Crystal & System & Theory & Remark & Result \\
\hline
near-interface O vacancy in polar-face SiO2/4H-SiC interface model 3 & interface 2, 4H-SiC (000-1) (C face)/amorphous SiO2, d = 5.2 Å into the SiO2, site bonded to 2 Si atoms & DFT-HSE06 & one site in one model; this method missed its lab check & isotropic Si-29 hyperfine coupling of the atom with the most spin (charge state +1) -1205.4 MHz \\
N vacancy close to the Si(111)/Si3N4 interface & layer: amorphous Si3N4, distance from interface 1: 4.5 Å, bonded atoms: 3 Si & DFT-HSE06 & one site in one model; this method missed its lab check & isotropic Si-29 hyperfine coupling of the atom with the most spin (charge state 0) -588.8 MHz \\